{"compound": "HgZn2O3", "space_group": "#43", "system": "(010) slab, 10.2 Å thick film", "method": "DFT-HSE06", "E_vac − E_CBM [eV]": 4.71}